Ga3Al2As5 [R3m], (11-20) surface, 8.0 Å film by PBEsol => ionization potential 5.13 eV
TaMoS4, P substituting for S (next to 1 Mo and 2 Ta) in a sheet, 12.5% P by LDA (VWN) => density of states within about 0.4 eV of the Fermi level 0.573 states/eV per atom
Au₂BiSn [P6̄m2] by r2SCAN => density of states within about 0.4 eV of the Fermi level 0.402 states/eV per atom
ZrVSe₂Te₂ [Pm], ultrathin sheet, number of layers: 1 by r2SCAN (remark: doubtful) => work function 5.09 eV
NbMo₂ [P3̄m1], tin-on-niobium substitution, 25% Sn doping, in-plane biaxial strain of +2.4%, (0001) orientation (pseudocubic {111}) by revTPSS => density of states within about 0.4 eV of the Fermi level 0.620 states/eV per atom
Au3Ag2 [Immm], (001) surface, 7.2 Å film by PBEsol => work function 4.40 eV
Bi2Te3 [R-3m], sheet, 1 layer by LDA => cleavage energy 0.30 J/m²
WMoSi₄(110) slab [P4/mmm], 9.0 Å thick by LDA => density of states within about 0.2 eV of the Fermi level 0.444 states/eV per atom